DFT results

Within DFT-r2SCAN, MgCdHgZnTe4 [Pm] is found to have a hole mass (harmonic mean over directions) of 0.227 m_e, a highest zone-centre vibration of the computed cell of 249.2 cm⁻¹ and an energy of mixing from MgCd2ZnTe4 and MgHg2ZnTe4 in the Pmm2 structure of 0.426 meV/atom.
Na4Se3S [P3m1] was studied in DFT-PBEsol (remark: doubtful), where its hole mass (harmonic mean over directions) equals 0.552 m_e.
Within DFT-r2SCAN, Ti2Pt2PbSi [P-4m2] is found to have a hole mass (harmonic mean over directions) of 0.624 m_e.
Within TASK, VNO [P21/c] is found to have a hole mass (harmonic mean over directions) of 0.852 m_e.